DFT results

Task: estimate the MACE-MPA-0 (machine-learned potential) result for the (001) face of MoSi2-type Au2Al (8.8 Å thin film).
Answer: γ_surf 1.03 J m⁻²